Calculated properties

Formula	Case	Method	Remark	Log10 of the net rate per site in s⁻¹, ignoring competing reactions (150 °C)	Log10 of the net rate per site in s⁻¹, ignoring competing reactions (250 °C)	Log10 of the net rate per site in s⁻¹, ignoring competing reactions (350 °C)
amorphous HfO2 with 6.7×10¹⁴ OH/cm²	reaction O-H* + Hf(MeCp)2Me2 → O-Hf(MeCp)Me2* + MeCpH (Hf(MeCp)2Me2 = dimethylbis(methylcyclopentadienyl)hafnium) at a full inhibitor layer of butanethiol (bound by BuSH + OH* → C4H9S* + H2O; 3.3 per nm²), less one molecule per cell,, supercell area 1.19 nm², p_gas = 10 Pa	transition-state theory on rev-vdW-DF2//r2SCAN+rVV10	not checked against measurements; an unconfirmed saddle; one patch of a glass that a learned potential made; the separated products may be too high; with estimated vibrations	-9.8	-8.4	-7.5